First-principles data

## Ba4BiAsO (space group I4mm), (110) surface
r2SCAN+rVV10 results
surface energy: 0.56 J/m2

## Fe8Co3 (space group C2/m), (51-1) surface
r2SCAN meta-GGA results
surface energy: 2.67 J/m2

## MgGa2SnN4(010) surface (space group Pmn21)
r2SCAN meta-GGA results
surface energy: 1.73 J/m2

## dinickel boride(112) surface (space group I4/mcm), spin-unpolarized
r2SCAN meta-GGA results
surface energy: 2.51 J/m2

## MnAu8 (space group I4/mmm), (301) surface
r2SCAN+rVV10 results
surface energy: 1.22 J/m2

## SrLaMgSbO6 (space group Pc), (110) surface
r2SCAN meta-GGA results
surface energy: 1.48 J/m2

## Ca5Ge3O11(011) surface (space group P-1)
r2SCAN meta-GGA results
surface energy: 0.85 J/m2

## Zn4OS3(331) surface (space group P-43m)
r2SCAN meta-GGA results
remark: may be polar
surface energy: 0.69 J/m2

## TlSc4S3(10-11) surface (space group P63/mmc)
r2SCAN meta-GGA results
surface energy: 0.97 J/m2

## BiAsTeSe2(0001) surface (space group R3m)
r2SCAN+rVV10 results
surface energy: 0.19 J/m2

## InAl3N4(31-3) surface (space group Cm)
r2SCAN meta-GGA results
surface energy: 1.98 J/m2

## Sc2Al(11-20) surface (space group P63/mmc)
r2SCAN meta-GGA results
surface energy: 1.28 J/m2

## CdWN2 (space group P63/mmc), (11-28) surface
r2SCAN meta-GGA results
surface energy: 1.01 J/m2

## ThCo2Ni3(201) surface (space group Cmmm)
r2SCAN meta-GGA results
surface energy: 2.03 J/m2

## hR3-calcium disilicide(10-14) surface
r2SCAN+rVV10 results
surface energy: 1.06 J/m2

## D023 hafnium trialuminide(001) surface (space group I4/mmm)
r2SCAN meta-GGA results
surface energy: 1.75 J/m2

## AgCuZnSnTe4(213) surface (space group I-4)
r2SCAN+rVV10 results
surface energy: 0.51 J/m2

## In4SnSe8(111) surface (space group P-4)
r2SCAN+rVV10 results
surface energy: 0.56 J/m2

## hafnium orthosilicate(110) surface (space group I41/amd)
r2SCAN meta-GGA results
surface energy: 1.51 J/m2

## SrSmCoO4(101) surface (space group I4mm), spin-unpolarized
r2SCAN meta-GGA results
remark: may be polar
surface energy: 1.70 J/m2

## LaMnGaO5(010) surface (space group Pbam)
r2SCAN+U results
surface energy: 1.20 J/m2

## NaMg4Sn2(301) surface (space group P42/mnm)
r2SCAN meta-GGA results
surface energy: 0.63 J/m2

## Ga8SbAs7 (space group F-43m), (311) surface
r2SCAN meta-GGA results
surface energy: 0.80 J/m2

## Hf3O(11-20) surface (space group R-3c)
DFT (PBEsol) results
surface energy: 2.12 J/m2

## Cd2SnSe4(101) surface (space group I-4)
r2SCAN+rVV10 results
remark: may be polar
surface energy: 0.69 J/m2

## α-PbO2-type stannic oxide(010) surface
r2SCAN meta-GGA results
surface energy: 1.64 J/m2

## Y2Zr3Si4(211) surface (space group P41212)
r2SCAN meta-GGA results
surface energy: 1.79 J/m2

## CaBi2(041) surface (space group Cmcm)
r2SCAN meta-GGA results
surface energy: 0.48 J/m2

## Cu3Au-type HfIr3(111) surface
r2SCAN meta-GGA results
surface energy: 2.67 J/m2

## Sc4Se3S(100) surface (space group Pm-3m)
r2SCAN meta-GGA results
surface energy: 0.45 J/m2

## AgGa5S8 (space group P-4), (120) surface
r2SCAN meta-GGA results
surface energy: 0.53 J/m2

## W2SiB2(010) surface (space group Cmmm)
r2SCAN meta-GGA results
surface energy: 1.16 J/m2